formula & system & theory & remark & result \\
\hline
uncovered (111) face of rhodium & Ga atom (in a molecule with no bond to the surface; bonded to 3 C) of intact adsorbed GaEt3, adsorbate coverage of 1.01 per nm² & r2SCAN ΔSCF on r2SCAN+rVV10 geometries & its lab check passed, but had no case like this; its calibration, in a metal, may not carry over; at best metastable, as a reacted form is lower; a charge-transfer final state, so the main line may lie higher & Ga 2p3/2 binding energy (referenced to the Fermi level, calibrated to one measured line) 1117.11 eV \\
clean (110)-oriented In₀.₅Ga₀.₅As surface & surface Ga atom (bonded to 3 As, and to O of the adsorbate; 0.4 Å below the adsorbate-free surface's top heavy atom) beside reacted H2O2 (split into OH (on As) and OH (on Ga)), adsorbate coverage of 0.69 per nm² & HSE06 ΔSCF on r2SCAN+rVV10 geometries & its lab check passed, but had no case like this; the alloy is an ordered stand-in; its calibration, in a metal, may not carry over; other products may be lower & BE(Ga 2p3/2) relative to E_vac of the surface prior to adsorption (single-line experimental calibration) 1121.35 eV \\
clean (101̄0)-oriented GaN surface & surface Ga atom (bonded to 3 N, and to O of the adsorbate; level with the adsorbate-free surface's top heavy atom) beside intact adsorbed O3, adsorbate coverage of 1.01 per nm² & r2SCAN ΔSCF on r2SCAN+rVV10 geometries & its lab check passed, but had no case like this; its calibration, in a metal, may not carry over; at best metastable, as a reacted form is lower & BE(Ga 2p3/2) relative to E_vac of the surface prior to adsorption (single-line experimental calibration) 1122.01 eV \\
H–Ge(100)(2×1) with one Ge–H bond per dimer atom & Ga atom (in C2H6Ga; bonded to 2 C, and to Ge of the surface) of the adsorbed product of the step Ge-H* + GaMe3 → Ge-GaMe2* + CH4, adsorbate coverage of 0.78 per nm² & r2SCAN ΔSCF on r2SCAN+rVV10 geometries & its lab check passed, but had no case like this; its calibration, in a metal, may not carry over; the product may have lower forms & BE(Ga 2p3/2) relative to E_vac of the surface prior to adsorption (single-line experimental calibration) 1121.76 eV \\
clean (110)-oriented GaAs surface & surface Ga atom (bonded to 3 As, and to N of the adsorbate; 0.2 Å below the adsorbate-free surface's top heavy atom) beside intact adsorbed SiH(NMe2)3, adsorbate coverage of 0.74 per nm² & r2SCAN ΔSCF on r2SCAN+rVV10 geometries & its lab check passed, but had no case like this; its calibration, in a metal, may not carry over & BE(Ga 2p3/2) relative to E_vac of the surface prior to adsorption (single-line experimental calibration) 1121.90 eV \\
clean (010) surface of β-Ga₂O₃ & surface Ga atom (bonded to 5 O; 1.8 Å below the adsorbate-free surface's top heavy atom) beside reacted SiH2I2 (split into SiH2 (on O) and 2 × I (on Ga)), adsorbate coverage of 0.73 per nm² & r2SCAN ΔSCF on r2SCAN+rVV10 geometries & its lab check passed, but had no case like this; the surface is metastable, as it has a lower form; its calibration, in a metal, may not carry over; other products may be lower & BE(Ga 2p3/2) relative to E_vac of the surface prior to adsorption (single-line experimental calibration) 1123.83 eV \\
OH-terminated amorphous InGaZnO₄ (6.9 OH nm⁻²) & surface Ga atom (bonded to 3 O, and to N of the adsorbate; 1.1 Å below the adsorbate-free surface's top heavy atom) beside the adsorbed product of the step O-H* + O-Hf(NMe2)3* → (O)2Hf(NMe2)2* + HNMe2 (earlier: Hf(NMe2)4 binds at O-H and loses NMe2 as HNMe2), adsorbate coverage of 0.86 per nm² & HSE06 ΔSCF on r2SCAN+rVV10 geometries & its lab check passed, but had no case like this; one small patch, and a learned potential made the glass; the surface is metastable, as it has a lower form; its calibration, in a metal, may not carry over; the product may have lower forms & BE(Ga 2p3/2) relative to E_vac of the surface prior to adsorption (single-line experimental calibration) 1122.22 eV \\